DFT results

When vanadium-site Ga (Ga<sub>V</sub>) in trirutile Ta<sub>2</sub>VO<sub>6</sub> (1 of 4 replaced) is calculated with PBEsol (remark: not the ground state; doubtful: the moment doesn't fit the electron count, so bands are partly filled on this k-mesh), the total magnetic moment per cell is 8.74 μ_B and the maximum local spin moment is 1.861 μ_B.
We ran HSE06 on Cr substituting for V (8-fold site) in MgV4O10 in Amm2 (12.5% Cr) and found that its total magnetic moment per cell is 5 μ_B and its maximum local spin moment is 0.955 μ_B.